| crystal | system | functional | remark | core-level Ru 3d5/2 binding energy (from the Fermi level, calibrated to one measured line) [eV] | core-level Ru 3d5/2 binding-energy shift (relative to the substrate's own line) [eV] | initial-state part of the Ru 3d5/2 shift (relative to the substrate's own line) [eV] | final-state (screening) part of the Ru 3d5/2 shift (relative to the substrate's own line) [eV] |
|---|---|---|---|---|---|---|---|
| Ru(0001)-p(2×2)-O (θ = 1/4, hcp sites) | surface Ru atom (bonded to 9 Ru, and to C of the adsorbate; 1.1 Å below the adsorbate-free surface's top heavy atom) beside the adsorbed product of the step Ru(dmbd)(CO)3 → Ru(dmbd)(CO)2* + CO* (dmbd = 2,3-dimethylbutadiene), coverage 0.99 per nm² | r2SCAN ΔSCF on r2SCAN+rVV10 geometries | its lab check passed, but had no case like this; the product may have lower forms | 279.80 | -0.20 | -0.41 | 0.21 |